First-principles data

At the TPSS level, K₅H₄Cl (R3̄m) (remark: doubtful) shows a harmonic average of the effective mass of holes over crystal directions of 3.436 m_e.
According to r2SCAN, SrNiCuSi (R3m) has a density of states N(E) averaged over approximately EF ± 0.2 eV of 0.424 states/eV per atom and a Fermi velocity averaged over the Fermi surface of 5.858 10⁵ m/s.
At the mBJ level, Bi₂YInO₆ (Pc) shows a calculated bandgap of 4.0 eV.
According to r2SCAN, Sc2Rh4ZnAl (R-3m) has a compression modulus of 173 GPa.
According to HSE06, Hg₂Zn₂Se₃Te (C2) has a me* of 0.07 m_e.
According to PBE0-1/3, In₅AlP₆ (Pm) ((010) biaxial strain, ε = +0.75%) has a calculated lowest direct bandgap of 2.766 eV.
At the LDA level, Sr₃Zn₄Si₂ (C2/m) ((001) biaxial strain, ε = +1.5%) shows an atomic volume of 23 Å³ per atom.
According to PBEsol, LuBiO4 (P2/c) has an atomic volume of 13 Å³ per atom.